Simulation summary

r2SCAN+rVV10 gives K3Ce3SnSe8 (space group R-3m) a normalized first moment of the occupied Sn 5s projected density of states about EF of -7.26 eV, an electron occupation of the 5p subshell per tin atom of 1.9, an electron occupation of the 4p subshell per selenium atom of 4.7 and a normalized first moment of the occupied Se 4p projected density of states about EF of -2.33 eV.